First-principles data

Within HSE03, Ti3Nb2VGeSi2 [Amm2] is found to have a density of states within about 0.2 eV of the Fermi energy of 0.584 states/eV per atom.